DFT results

MgNNi (110) (space group P4/mmm, tetragonal), 6.6 Å film by PET-OMat-S (machine-learned potential) -> surface energy 0.8 J/m2
ε1-Cu3Ge (space group Pmmn) by r2SCAN meta-GGA -> calculated band gap 0.0 eV
BiCd2O6Sb (space group R3, rhombohedral) by evGW0@PBEsol -> calculated band gap 2.8 eV
Mn2Co4Au2N (space group I4/mmm) by HSE06 hybrid DFT -> magnetic moment 1.7 μB/atom
CaSn6Sr (10-11) (space group R-3m, rhombohedral), 11.5 Å film by WC -> calculated band gap 0.0 eV
rock-salt AsU (001), 11.4 Å film by r2SCAN+SOC -> magnetic moment 1.2 μB/atom
AlB4Cr2V (space group Pmmm, orthorhombic), Zr substitutional on vanadium, 1 in 4 by DFT (PBEsol) -> substitution energy 1.0 eV
zinc-blende SiGe (space group F-43m), Au substituting for Si, 12.5% Au by HSE06 hybrid DFT -> calculated gap between filled and empty levels 0.000 eV
AgBa2Cu (space group R3m, rhombohedral), neutral vacancy on the Ba sublattice (site 1 of 2), 28-atom cell by HSE06 hybrid DFT -> density of states within about 0.4 eV of the Fermi level 0.634 states/eV per atom
Ti2Mo2N3 (space group I4/mmm), (100) surface, 10.5 Å film by DFT (PBEsol) -> work function 3.5 eV
AgCu9 (110) (space group Pmmm, orthorhombic), 4.2 Å film by r2SCAN meta-GGA -> mean distance to the nearest neighbour 2.489 Å, distance between the film's outermost nuclei 2.446 Å, shortest distance between two atoms 2.460 Å
LaRuSn (space group C2/m) by DFT (PBEsol) (remark: without LO-TO splitting) -> highest zone-center phonon 229 cm-1